With HSE06 with spin-orbit coupling, we obtain for BiScS2 in C2/c a SOC-induced band gap narrowing (HSE06) of 0.00 eV.

With HSE06 with spin-orbit coupling, we obtain for antiperovskite Ba3SnO a SOC-induced band gap narrowing (HSE06) of 0.00 eV.

Calculations on SiTeSe in P2_1/m with HSE06 with spin-orbit coupling yield a SOC-induced band gap narrowing (HSE06) of 0.00 eV and a HSE06 band gap without SOC of 0.00 eV.

With HSE06 with spin-orbit coupling, we obtain for Ba3PbPo3Te in Pm-3m a SOC-induced band gap narrowing (HSE06) of 1.46 eV.